First-principles data

A nanosheet of ordered Sn₀.₅Si₀.₂₅Ge₀.₂₅Se₀.₅S₁.₅ was studied in DFT (LDA) (remark: doubtful: it includes the strain energy of another functional's geometry), where its E_form equals -0.39 eV atom⁻¹. Sr4Se3S in Pm-3m was studied in DFT-PBE, where its K_0 equals 43 GPa.